{"formula": "BHN(C(CH₃)(NCH(CH₃)₂))(CH(CH₃)₂) adsorbate on the (111) face of copper", "xc": "optB88-vdW//rev-vdW-DF2", "remark": "the same calculation in rev-vdW-DF2 missed its lab check", "reaction energy of formation from gaseous BH₃, NH₃, CH₄ and H₂ [eV]": 4.58}